DFT results

tetragonal TlCuF3(100) surface (space group #140), 8.9 Å thick film | r²SCAN+rVV10+SOC | workfunction 6.28 eV
Ti5Mo (space group P-1), (110) surface, 10.5 Å film | HSE06 hybrid DFT | calculated bandgap 0.00 eV
trigonal Cs2LiCrI6 (space group #164), neutral V(Cs), 30-atom host supercell | GGA-PBEsol (remark: doubtful: the moment doesn't fit the electron count, so bands are partly filled on this k-mesh) | total spin magnetic moment of the cell 8.25 Bohr magnetons | highest spin magnetic moment among all atomic sites 2.938 Bohr magnetons
orthorhombic MoPt2 (space group #63), neutral V(Pt), 36-atom host supercell | r2SCAN meta-GGA | near-Fermi-level density of states (DOS, window half-width ≈ 0.4 eV) 0.574 states/eV per atom
monoclinic IrPt2PdSi4 (space group #6) | PET-MAD-S 1.6 (machine-learned potential) | shear modulus (VRH average) 83.21 GPa | Young's modulus (Voigt–Reuss–Hill average) 214.7 GPa | Poisson's ratio from the Hill-averaged bulk and shear moduli 0.290
hexagonal Mn2IrN(11-20) surface (space group #187), 4.0 Å thick film | DFT-LDA | workfunction 4.42 eV
trigonal Ta5Nb3C2N2 (space group #156), neutral V(C) (site 2 of 2), 48-atom host supercell | DFT-LDA | near-Fermi-level density of states (DOS, window half-width ≈ 0.4 eV) 0.442 states/eV per atom
trigonal In5GaSe6 (space group #156), Pb(In) (site 2 of 5), 1 out of 20 | rVV10 (remark: doubtful: the moment doesn't fit the electron count, so bands are partly filled on this k-mesh) | total spin magnetic moment of the cell 0.561 Bohr magnetons | highest spin magnetic moment among all atomic sites 0.074 Bohr magnetons